Relaxed structures from a DFT study of the aqueous half-reaction [TiF(OH)3(H2O)2] + e⁻ ⇌ [TiF(OH)3(H2O)2]⁻

They can include metastable forms and fragments. Learned potentials proposed many of the starting structures.

A dissolved species (1 F, 5 H, 4 O and 1 Ti atoms, charge -1, doublet), relaxed in B3LYP-D4 in a continuum of water:
11
pbc="F F F"
Ti 0.001 0.348 -0.26
F -0.543 0.911 -1.979
O 0.515 2.129 0.433
O -0.456 -1.759 -0.987
O -1.248 -0.084 1.171
O 1.793 -0.4 0.001
H -0.211 2.689 0.746
H 0.252 -2.404 -0.826
H -1.26 -2.169 -0.631
H -1.27 0.537 1.915
H 2.429 0.201 0.417

A dissolved species (1 F, 7 H, 5 O and 1 Ti atoms, charge -1, doublet), relaxed in B3LYP-D4 in a continuum of water:
14
pbc="F F F"
Ti 0.001 0.508 0.127
F -1.869 0.502 0.606
O -0.915 -0.941 -1.517
O 1.659 -0.402 -0.408
O -0.032 -1.238 1.733
O -0.02 2.003 -1.175
O 0.685 1.674 1.577
H 0.799 2.602 1.322
H 2.423 0.172 -0.564
H -0.903 -1.661 1.795
H -0.29 1.757 -2.072
H -0.359 -1.71 -1.719
H 0.581 -1.956 1.509
H -1.76 -1.31 -1.215

A dissolved species (1 F, 3 H, 3 O and 1 Ti atoms, charge -1, doublet), relaxed in B3LYP-D4 in a continuum of water:
8
pbc="F F F"
Ti 0.236 0.022 0.358
F 0.869 0.618 2.045
O -1.309 1.113 -0.004
O -0.351 -1.799 0.158
O 1.714 0.239 -0.856
H -2.098 0.965 0.542
H -0.743 -2.066 -0.688
H 1.681 0.909 -1.555

A dissolved species (1 F, 5 H, 4 O and 1 Ti atoms, charge -1, doublet), relaxed in B3LYP-D4 in a continuum of water:
11
pbc="F F F"
Ti -0.158 -0.501 0.082
F -1.258 -2.108 0.284
O -1.118 0.512 1.456
O 1.485 -1.439 0.44
O 1.034 1.374 -0.157
O -0.789 -0.116 -1.732
H -1.479 -0.709 -2.064
H -1.889 0.064 1.837
H 2.318 -0.948 0.446
H 1.039 1.772 -1.043
H 0.816 2.098 0.452

A dissolved species (1 F, 5 H, 4 O and 1 Ti atoms, charge -1, doublet), relaxed in B3LYP-D4 in a continuum of water:
11
pbc="F F F"
Ti 0.237 0.617 -0.092
F 1.008 2.415 -0.193
O 0.482 0.312 -1.997
O -0.588 -1.46 0.015
O -1.329 1.252 0.848
O 1.674 -0.153 1.006
H -2.049 0.63 1.023
H -1.489 -1.627 -0.303
H 0.169 -0.527 -2.365
H 2.411 0.45 1.185
H -0.527 -1.91 0.873

A dissolved species (1 F, 3 H, 3 O and 1 Ti atoms, charge -1, doublet), relaxed in B3LYP-D4 in a continuum of water:
8
pbc="F F F"
Ti -0.357 0.016 0.22
F -1.575 -0.224 1.656
O 1.347 -0.545 0.925
O -1.064 -1.045 -1.223
O -0.071 1.774 -0.507
H 1.746 0.002 1.62
H -0.63 -1.866 -1.499
H 0.606 1.887 -1.192

A dissolved species (1 F, 7 H, 5 O and 1 Ti atoms, charge -1, doublet), relaxed in B3LYP-D4 in a continuum of water:
14
pbc="F F F"
Ti -0.744 -0.266 -0.214
F -2.341 -1.07 0.587
O -1.261 -0.77 -2.034
O 0.081 0.09 2.297
O 1.218 0.459 -1.107
O -1.294 1.579 -0.042
O 0.406 -1.761 0.445
H 1.301 -1.827 0.083
H -0.997 2.132 0.693
H 1.884 0.735 -0.458
H -0.654 -0.495 -2.737
H 0.822 0.713 2.322
H 1.131 1.211 -1.715
H 0.447 -0.73 1.88

A dissolved species (1 F, 5 H, 4 O and 1 Ti atoms, charge -1, doublet), relaxed in B3LYP-D4 in a continuum of water:
11
pbc="F F F"
Ti -0.407 -0.03 0.53
F -1.53 -0.116 2.131
O -0.726 -1.887 0.104
O 1.199 0.471 1.546
O -1.337 1.498 -0.24
O 0.885 0.114 -1.295
H -0.393 -2.242 -0.733
H 2.002 0.649 1.034
H -1.914 1.994 0.36
H 1.737 -0.352 -1.283
H 0.485 -0.099 -2.154

A dissolved species with 12 outer waters (1 F, 31 H, 17 O and 1 Ti atoms, charge -1, doublet), relaxed in B3LYP-D4 in a continuum of water:
50
pbc="F F F"
Ti -0.298 0.826 -0.468
F -2.167 0.855 -0.107
O -1.042 -0.677 -2.126
O 1.549 0.194 -0.866
O -0.225 -1.042 0.932
O -0.227 2.342 -1.786
O 0.144 2.082 1.057
H 0.045 3.018 0.814
H 2.025 0.722 -1.529
H -1.105 -1.453 1.124
H -0.677 2.154 -2.63
H -0.436 -1.414 -2.386
H 0.324 -1.726 0.483
H -1.866 -1.128 -1.807
O 2.335 2.511 -2.562
H 1.368 2.503 -2.308
H 2.339 2.43 -3.527
O 1.543 -0.728 3.047
H 2.038 0.012 2.616
H 0.832 -0.904 2.389
O -0.332 4.649 -0.508
H -0.31 3.822 -1.075
H 0.503 5.103 -0.695
O 0.509 -2.863 -2.725
H 1.07 -2.856 -1.915
H 1.129 -2.751 -3.461
O -2.709 -1.962 1.527
H -2.926 -1.223 2.161
H -2.769 -2.782 2.039
O -3.274 -1.937 -1.182
H -3.337 -2.857 -1.478
H -3.141 -1.989 -0.206
O -1.598 1.136 -4.115
H -0.987 0.992 -4.853
H -1.407 0.404 -3.48
O 2.655 1.271 1.492
H 2.577 0.755 0.66
H 1.773 1.736 1.456
O -0.672 1.319 3.442
H -0.002 0.639 3.637
H -0.393 1.663 2.537
O 3.142 -2.752 2.022
H 4.063 -2.453 2.053
H 2.627 -2.041 2.48
O 1.8 -2.367 -0.391
H 2.376 -2.549 0.386
H 1.881 -1.388 -0.596
O -3.104 0.159 3.134
H -2.209 0.575 3.271
H -3.437 -0.031 4.024

A dissolved species with 12 outer waters (1 F, 31 H, 17 O and 1 Ti atoms, charge -1, doublet), relaxed in B3LYP-D4 in a continuum of water:
50
pbc="F F F"
Ti -0.402 0.249 0.306
F -1.872 0.131 1.515
O -1.53 -1.319 -0.901
O 1.179 -0.311 -0.803
O 0.492 -1.413 1.745
O -1.143 1.653 -0.925
O 0.64 1.644 1.337
H 0.367 2.551 1.132
H 2.006 0.093 -0.487
H -0.124 -1.788 2.422
H -1.456 1.303 -1.772
H -1.232 -1.396 -1.845
H 0.785 -2.158 1.185
H -2.484 -1.065 -0.961
O -4.162 -0.49 -1.025
H -4.449 -0.343 -1.94
H -4.064 0.415 -0.639
O 1.493 -2.902 -0.515
H 1.435 -1.909 -0.687
H 2.434 -3.085 -0.371
O -0.736 -1.554 -3.497
H -0.06 -0.847 -3.581
H -0.218 -2.388 -3.399
O 1.302 0.423 -3.315
H 1.262 0.115 -2.354
H 2.058 -0.045 -3.7
O -3.578 1.926 0.234
H -3.32 1.417 1.024
H -2.706 1.971 -0.246
O 0.64 -3.88 -2.926
H 1.002 -3.586 -2.051
H 1.419 -4.058 -3.474
O -1.204 -2.281 3.702
H -0.787 -2.923 4.296
H -1.248 -1.438 4.223
O 0.205 3.954 -1.281
H -0.321 3.118 -1.151
H 1.072 3.626 -1.601
O 0.935 1.367 3.938
H 1.706 0.791 4.049
H 0.83 1.472 2.941
O -1.275 0.148 4.931
H -0.457 0.603 4.595
H -1.191 0.152 5.896
O 2.617 2.735 -2.174
H 2.188 1.991 -2.648
H 2.871 2.353 -1.303
O 3.087 1.584 0.321
H 3.782 1.736 0.977
H 2.211 1.659 0.805

A dissolved species (1 F, 7 H, 5 O and 1 Ti atoms, singlet), relaxed in B3LYP-D4 in a continuum of water:
14
pbc="F F F"
Ti 0.04 -0.027 -0.743
F -1.744 -0.586 -0.785
O 0.792 -1.395 -1.725
O -0.011 -1.515 1.062
O 1.567 0.604 0.093
O -0.988 1.344 0.812
O -0.166 1.216 -2.079
H -0.542 1.492 1.661
H 1.64 1.055 0.947
H 1.159 -2.174 -1.278
H 0.514 1.89 -2.24
H -0.901 -1.69 1.407
H 0.517 -1.24 1.829
H -1.877 1.025 1.037

A dissolved species (1 F, 7 H, 5 O and 1 Ti atoms, singlet), relaxed in B3LYP-D4 in a continuum of water:
14
pbc="F F F"
Ti 0.259 -0.405 -0.724
F 1.902 -0.807 -1.444
O -1.551 0.295 0.474
O 1.45 0.786 0.948
O 0.108 1.314 -1.414
O 0.285 -1.7 0.61
O -0.799 -1.258 -1.961
H -1.717 1.251 0.502
H -0.99 -2.206 -1.866
H -0.054 2.136 -0.929
H 1.349 0.45 1.853
H -1.631 -0.015 1.39
H 0.123 -1.58 1.558
H 1.267 1.738 1.004

A dissolved species with 12 outer waters (1 F, 31 H, 17 O and 1 Ti atoms, singlet), relaxed in B3LYP-D4 in a continuum of water:
50
pbc="F F F"
Ti -0.12 -1.291 -1.15
F -1.99 -0.959 -0.741
O -0.495 -2.65 -2.298
O -0.506 -2.738 0.643
O 1.672 -1.632 -0.741
O 0.054 0.227 0.643
O 0.124 0.071 -2.314
H 0.669 -0.006 1.381
H 1.937 -2.128 0.061
H -1.037 -3.452 -2.074
H 0.899 0.71 -2.353
H -1.212 -2.43 1.231
H 0.294 -2.855 1.21
H -0.809 0.445 1.059
O -3.842 -2.934 -0.581
H -4.044 -3.063 0.358
H -3.205 -2.186 -0.604
O -2.595 0.759 1.192
H -3.163 0.47 1.922
H -2.646 0.059 0.504
O 1.932 -0.197 2.604
H 1.704 0.1 3.498
H 2.583 0.463 2.251
O 1.29 2.678 0.105
H 0.762 1.862 0.262
H 0.685 3.432 0.313
O 3.823 0.039 -1.034
H 3.832 0.553 -0.199
H 3.063 -0.585 -0.93
O -0.526 4.675 0.574
H -1.341 4.16 0.352
H -0.622 4.909 1.509
O 2.143 1.799 -2.353
H 1.843 2.29 -1.552
H 2.853 1.212 -1.997
O -1.911 1.989 -2.715
H -2.142 2.358 -1.837
H -1.236 1.3 -2.537
O -2.12 -4.76 -1.688
H -2.795 -4.202 -1.227
H -1.729 -5.308 -0.991
O 1.933 -2.771 1.803
H 2.461 -3.42 2.29
H 2.055 -1.897 2.247
O 3.476 1.61 1.299
H 4.112 2.213 1.712
H 2.749 2.176 0.932
O -2.631 3.104 -0.192
H -3.514 3.502 -0.22
H -2.718 2.3 0.377

A dissolved species with 12 outer waters (1 F, 31 H, 17 O and 1 Ti atoms, singlet), relaxed in B3LYP-D4 in a continuum of water:
50
pbc="F F F"
Ti 0.265 -0.934 -0.805
F -1.543 -1.361 -0.839
O 0.767 -1.83 -2.326
O 0.177 -3.034 0.394
O 2.007 -0.799 -0.094
O -0.222 -0.279 1.324
O 0.002 0.774 -1.44
H 0.121 0.636 1.486
H 2.173 -0.622 0.843
H 0.94 -2.804 -2.295
H 0.647 1.496 -1.223
H -0.754 -3.097 0.73
H 0.71 -2.925 1.214
H -1.204 -0.255 1.479
O -0.056 1.336 -4.151
H 0 2.301 -4.213
H -0.137 1.149 -3.186
O -2.354 -3.008 1.465
H -2.588 -2.054 1.496
H -2.375 -3.302 2.388
O 3.589 0.74 -1.73
H 3.215 0.478 -2.605
H 3.13 0.125 -1.106
O -1.747 3.283 1.642
H -1.745 4.252 1.645
H -0.797 3.008 1.676
O 1.898 2.623 -0.818
H 1.923 3.471 -1.286
H 2.629 2.06 -1.196
O -2.911 -0.221 1.537
H -2.925 0.354 0.736
H -3.093 0.395 2.286
O 0.77 2.233 1.632
H 1.384 2.394 2.365
H 1.27 2.435 0.802
O 2.292 -0.228 -4.016
H 1.578 0.416 -4.217
H 1.82 -0.897 -3.467
O -3.222 1.779 3.42
H -2.68 2.398 2.874
H -2.716 1.653 4.236
O 1.204 -2.122 2.823
H 0.648 -1.392 2.464
H 0.703 -2.479 3.571
O -2.55 1.664 -0.512
H -2.305 2.332 0.165
H -1.689 1.365 -0.878
O 1.036 -4.514 -1.763
H 1.949 -4.819 -1.649
H 0.766 -4.173 -0.879

A dissolved species with 12 outer waters (1 F, 29 H, 16 O and 1 Ti atoms, singlet), relaxed in B3LYP-D4 in a continuum of water:
47
pbc="F F F"
Ti -0.894 -1.034 0.294
F -2.171 -1.817 1.367
O 0.523 -1.932 1.057
O 0.532 -0.079 -1.006
O -1.204 0.652 0.918
O -1.636 -1.595 -1.304
H 1.303 -2.246 0.524
H 0.962 -0.664 -1.68
H 1.253 0.425 -0.55
H -0.774 1.466 0.543
H -1.671 -0.95 -2.069
O 1.672 -1.83 -2.725
H 2.065 -1.611 -3.583
H 0.969 -2.511 -2.892
O 2.308 1.385 0.432
H 3.232 1.496 0.162
H 2.32 0.857 1.27
O -1.601 1.785 3.407
H -1.532 1.298 2.553
H -0.847 1.438 3.94
O -1.722 0.155 -3.336
H -0.935 -0.001 -3.881
H -1.582 1.052 -2.938
O -4.009 -3.016 -1.338
H -3.169 -2.5 -1.325
H -4.267 -3.035 -2.271
O -1.467 2.636 -2.211
H -0.897 2.758 -1.416
H -1.171 3.31 -2.841
O 2.697 -2.75 -0.347
H 2.492 -2.419 -1.252
H 3.465 -2.234 -0.057
O 0.587 0.762 4.772
H 1.128 0.411 4.023
H 1.128 1.463 5.164
O -0.774 4.181 2.377
H -1.071 3.35 2.834
H -0.062 4.535 2.93
O 1.993 -0.228 2.614
H 2.78 -0.716 2.899
H 1.437 -0.889 2.125
O 0.028 2.917 0.088
H -0.188 3.462 0.886
H 0.932 2.559 0.226
O -0.37 -3.595 -2.703
H -0.889 -3.752 -3.506
H -0.903 -2.952 -2.173

A dissolved species with 12 outer waters (1 F, 29 H, 16 O and 1 Ti atoms, singlet), relaxed in B3LYP-D4 in a continuum of water:
47
pbc="F F F"
Ti -0.381 -1.084 1.369
F -1.051 -1.969 2.842
O 1.302 -1.833 1.525
O 0.391 -0.011 -0.329
O -0.629 0.582 2.091
O -1.583 -1.745 0.15
H 1.919 -1.903 0.752
H 0.626 -0.601 -1.094
H 1.182 0.554 -0.144
H -0.421 1.424 1.606
H -1.963 -1.121 -0.523
O 2.428 1.61 0.442
H 3.217 1.792 -0.089
H 2.735 1.132 1.256
O 3.09 -1.955 -0.563
H 2.507 -1.782 -1.332
H 3.636 -1.158 -0.482
O -2.013 2.574 -0.815
H -1.253 2.728 -0.204
H -1.863 3.176 -1.559
O -1.131 -0.724 -3.889
H -1.211 -0.101 -4.626
H -1.656 -0.341 -3.141
O 0.987 -1.675 -2.379
H 0.405 -1.267 -3.058
H 0.49 -2.487 -2.101
O -2.057 -3.334 -3.913
H -1.795 -2.388 -4.003
H -3.024 -3.322 -3.846
O 0.066 2.945 0.941
H 0.985 2.66 0.738
H 0.112 3.463 1.783
O 2.9 0.147 2.673
H 3.789 -0.212 2.814
H 2.356 -0.621 2.376
O -0.163 1.615 4.564
H -0.372 1.143 3.718
H -0.96 1.528 5.106
O -0.628 -3.735 -1.548
H -1.031 -3.118 -0.895
H -1.215 -3.686 -2.337
O 0.176 4.103 3.423
H -0.579 4.672 3.635
H 0.015 3.263 3.921
O -2.524 0.059 -1.684
H -3.485 0.032 -1.812
H -2.325 0.977 -1.358

A dissolved species (1 F, 5 H, 4 O and 1 Ti atoms, charge -1, doublet), relaxed in B3LYP-D4 in a continuum of water:
11
pbc="F F F"
Ti 0.222 0.211 0.311
F 1.64 1.439 0.547
O -0.409 0.198 2.187
O 0.933 0.06 -1.846
O 0.591 -1.712 0.296
O -1.495 0.675 -0.484
H 0.407 0.537 -2.507
H -2.252 0.685 0.12
H 0.338 -2.183 1.105
H -0.975 0.939 2.449
H 0.999 -0.849 -2.178

A dissolved species (1 F, 7 H, 5 O and 1 Ti atoms, charge -1, doublet), relaxed in B3LYP-D4 in a continuum of water:
14
pbc="F F F"
Ti 0.283 0.537 -0.075
F 0.63 0.55 1.821
O 2.034 1.23 -0.705
O -1.748 -0.351 0.773
O -0.567 2.33 -0.208
O -0.356 -0.245 -1.751
O 1.385 -1.546 0.197
H 1.177 -2.193 -0.494
H -0.814 -1.097 -1.754
H -2.083 -1.134 0.309
H -1.499 2.357 0.054
H 2.04 2.18 -0.894
H 1.161 -1.987 1.031
H -1.642 -0.631 1.696

A dissolved species (1 F, 3 H, 3 O and 1 Ti atoms, charge -1, doublet), relaxed in B3LYP-D4 in a continuum of water:
8
pbc="F F F"
Ti -0.095 -0.272 0.189
F -0.3 -1.704 1.423
O 1.477 0.828 0.324
O -0.08 -1.07 -1.562
O -1.612 0.884 0.445
H 1.576 1.564 -0.301
H 0.695 -1.603 -1.8
H -1.661 1.373 1.282

A dissolved species (1 F, 5 H, 4 O and 1 Ti atoms, charge -1, doublet), relaxed in B3LYP-D4 in a continuum of water:
11
pbc="F F F"
Ti -0.205 -0.473 -0.01
F -0.352 -1.67 1.448
O -0.859 -1.718 -1.403
O -1.604 0.855 -0.344
O 1.458 -0.079 -0.948
O 0.423 1.059 1.55
H -0.202 -2.333 -1.762
H -2.158 0.677 -1.119
H 2.051 0.554 -0.517
H 1.371 1.177 1.716
H 0.077 1.952 1.389

A dissolved species (1 F, 5 H, 4 O and 1 Ti atoms, charge -1, doublet), relaxed in B3LYP-D4 in a continuum of water:
11
pbc="F F F"
Ti -0.091 -0.445 0.398
F 1.48 -0.891 1.362
O 1.328 0.864 -0.827
O -1.298 -1.649 1.402
O -0.472 -1.352 -1.296
O -1.196 1.136 0.636
H -0.832 1.97 0.305
H -1.543 -1.358 2.293
H 0.01 -1.053 -2.081
H 1.058 1.048 -1.741
H 1.555 1.729 -0.451

A dissolved species (1 F, 7 H, 5 O and 1 Ti atoms, charge -1, doublet), relaxed in B3LYP-D4 in a continuum of water:
14
pbc="F F F"
Ti -0.386 -0.574 -0.417
F -0.323 -1.633 -2.067
O -0.288 0.537 1.585
O -1.701 -1.768 0.427
O 1.487 0.789 -1.42
O 1.374 -1.291 0.204
O -1.506 0.867 -1.076
H -1.132 1.723 -1.325
H -1.098 1.03 1.795
H 1.615 -1.148 1.13
H 1.591 1.649 -0.984
H -1.988 -1.506 1.314
H 1.926 0.14 -0.821
H 0.428 1.187 1.656

A dissolved species (1 F, 5 H, 4 O and 1 Ti atoms, charge -1, doublet), relaxed in B3LYP-D4 in a continuum of water:
11
pbc="F F F"
Ti -0.807 0.003 -0.224
F -2.657 0.194 -0.818
O -0.334 1.876 -0.591
O -0.329 -1.203 -1.66
O 1.35 -0.312 0.485
O -1.279 -0.305 1.626
H 0.582 2.122 -0.393
H 2.007 -0.225 -0.224
H -0.634 -0.717 2.219
H 0.466 -1.75 -1.589
H 1.636 0.316 1.168

A dissolved species with 12 outer waters (1 F, 31 H, 17 O and 1 Ti atoms, charge -1, doublet), relaxed in B3LYP-D4 in a continuum of water:
50
pbc="F F F"
Ti 0.121 0.347 0.371
F 0.359 0.529 2.286
O 1.952 0.999 -0.184
O -2.008 -0.346 1.048
O -0.623 2.197 0.079
O -0.369 -0.447 -1.335
O 1.025 -1.77 0.847
H 1.411 -2.196 0.039
H -1.051 -1.14 -1.342
H -2.331 -1.075 0.467
H -1.584 2.225 -0.053
H 1.941 1.917 -0.495
H 1.774 -1.71 1.496
H -1.975 -0.702 1.962
O -1.147 1.352 -3.157
H -0.825 0.651 -2.519
H -0.584 2.127 -2.945
O -3.297 1.868 -1.552
H -2.54 1.739 -2.184
H -3.762 2.655 -1.872
O 3.109 -0.403 -2.101
H 4.065 -0.306 -1.979
H 2.691 0.15 -1.371
O 3.894 0.802 1.586
H 3.171 0.899 0.891
H 4.723 0.751 1.087
O 0.254 4.086 1.752
H 0.604 4.781 1.176
H -0.085 3.385 1.125
O 3.055 -1.543 2.634
H 3.732 -2.225 2.513
H 3.462 -0.706 2.286
O -4.692 -0.461 -1.874
H -5.465 -0.438 -1.29
H -4.246 0.416 -1.745
O -2.741 -2.093 -0.912
H -3.052 -2.998 -0.765
H -3.511 -1.592 -1.288
O -1.281 -1.138 3.652
H -0.574 -0.54 3.32
H -1.027 -2.024 3.309
O 2.124 -2.828 -1.406
H 2.852 -3.437 -1.212
H 2.559 -1.989 -1.713
O 0.422 3.406 -2.02
H 0.073 4.309 -2.056
H 0.023 3 -1.188
O -0.602 -3.462 2.259
H -0.003 -2.916 1.691
H -0.021 -4.11 2.684

A dissolved species with 12 outer waters (1 F, 31 H, 17 O and 1 Ti atoms, charge -1, doublet), relaxed in B3LYP-D4 in a continuum of water:
50
pbc="F F F"
Ti 0.152 0.217 0.084
F 0.696 0.545 1.963
O 1.984 0.629 -0.631
O -1.883 -0.3 1.237
O -0.441 2.113 -0.224
O -0.725 -0.489 -1.499
O 0.736 -1.938 0.434
H 1.343 -2.354 -0.227
H -0.807 -1.447 -1.605
H -2.533 -0.878 0.757
H -1.211 2.371 0.316
H 2.154 1.584 -0.71
H 1.004 -2.272 1.321
H -1.674 -0.738 2.091
O -0.692 -1.028 3.651
H -0.143 -0.343 3.21
H -0.13 -1.823 3.571
O -3.718 -1.686 -0.183
H -4.437 -2.045 0.359
H -4.114 -0.909 -0.657
O 2.282 -3.009 -1.542
H 3.162 -3.309 -1.272
H 2.44 -2.195 -2.088
O 4.096 -0.622 0.376
H 3.306 -0.144 -0.022
H 4.026 -1.527 0.038
O -2.434 0.838 -3.051
H -1.798 0.298 -2.5
H -2.051 1.743 -3
O -1.015 3.187 -2.586
H -1.495 4.006 -2.395
H -0.78 2.806 -1.686
O 2.501 -0.656 -2.882
H 3.407 -0.43 -3.14
H 2.314 -0.103 -2.063
O 3.005 -0.495 2.912
H 3.5 -0.587 2.062
H 2.19 -0.019 2.636
O -4.615 0.525 -1.505
H -4.643 1.259 -0.872
H -3.825 0.715 -2.085
O -2.824 2.276 1.511
H -3.624 2.363 0.971
H -2.585 1.32 1.456
O 1.756 3.613 -0.306
H 1.688 4.134 -1.12
H 0.881 3.133 -0.239
O 1.477 -2.737 2.967
H 2.158 -2.019 3.053
H 1.941 -3.574 3.115

A dissolved species with 12 outer waters (1 F, 29 H, 16 O and 1 Ti atoms, charge -1, doublet), relaxed in B3LYP-D4 in a continuum of water:
47
pbc="F F F"
Ti 1.822 0.023 0.003
F 3.528 0.778 0.302
O 1.27 -0.158 1.904
O 2.225 0.123 -2.198
O 1.473 -1.887 -0.366
O 0.306 1.2 -0.396
H 1.369 0.248 -2.667
H -0.278 1.329 0.38
H 1.206 -2.406 0.411
H 0.632 0.523 2.176
H 2.572 -0.746 -2.51
O -0.789 -2.874 4.833
H -0.327 -3.658 5.165
H -0.453 -2.756 3.907
O -0.76 -2.17 -1.814
H 0.117 -2.092 -1.335
H -0.7 -2.979 -2.343
O -0.209 3.671 -1.395
H 0.077 2.777 -1.068
H -0.758 3.467 -2.183
O -3.284 -0.073 1.524
H -3.889 0.274 0.852
H -2.897 -0.889 1.122
O -1.191 1.693 1.978
H -1.463 2.576 1.641
H -1.966 1.102 1.833
O -1.695 2.751 -3.641
H -2.649 2.745 -3.472
H -1.39 1.836 -3.426
O 2.999 -2.52 -2.449
H 2.489 -3.034 -3.093
H 2.428 -2.479 -1.633
O -2.136 -2.362 0.537
H -1.727 -2.339 -0.366
H -2.722 -3.134 0.541
O 0.089 -2.503 2.276
H -0.704 -2.474 1.696
H 0.512 -1.596 2.184
O -1.734 4.189 0.822
H -1.235 4.056 -0.026
H -2.66 4.29 0.556
O -0.508 0.445 -2.798
H -0.344 0.762 -1.863
H -0.746 -0.498 -2.672
O 4.518 1.567 2.708
H 5.402 1.919 2.529
H 4.18 1.288 1.83

A dissolved species with 12 outer waters (1 F, 29 H, 16 O and 1 Ti atoms, charge -1, doublet), relaxed in B3LYP-D4 in a continuum of water:
47
pbc="F F F"
Ti 0.408 -0.136 0.167
F 1.929 1.012 0.36
O -0.195 0.227 2.034
O 1.361 -0.685 -1.737
O 0.356 -2.1 0.475
O -1.23 0.365 -0.73
H 1.308 -0.039 -2.487
H -2.062 0.106 -0.273
H -0.282 -2.336 1.171
H -0.463 1.145 2.236
H 1.079 -1.569 -2.066
O -3.562 -0.565 0.599
H -3.135 -1.022 1.359
H -4.092 0.14 0.999
O -0.685 -2.557 4.898
H -0.417 -3.488 4.881
H 0.103 -2.058 4.553
O 1.141 1.322 -3.554
H 1.438 1.986 -2.884
H 0.151 1.332 -3.527
O -1.556 1.02 -3.292
H -2.09 1.828 -3.294
H -1.489 0.754 -2.33
O 0.374 -3.26 -1.896
H 1.05 -3.952 -1.918
H 0.323 -2.966 -0.939
O -1.361 3.079 -0.357
H -2.247 3.367 -0.621
H -1.341 2.103 -0.536
O -0.937 2.999 2.358
H -1.146 3.094 1.396
H -1.785 3.117 2.811
O 1.337 -1.054 3.832
H 0.783 -0.519 3.195
H 1.865 -1.637 3.243
O 2.622 -2.622 1.854
H 2.667 -3.574 2.025
H 1.81 -2.495 1.289
O -1.934 -1.71 2.497
H -1.691 -2.101 3.363
H -1.305 -0.937 2.389
O 2.037 2.946 -1.514
H 2.065 2.272 -0.797
H 2.96 3.212 -1.647
O 2.211 1.752 -6.048
H 1.822 2.573 -6.383
H 1.805 1.629 -5.155
